H<sub>3</sub>OBr in R3m, no. 160, 2D sheet, 3 layers thick
functional: rVV10
remark: doubtful
electron affinity: 3.83 eV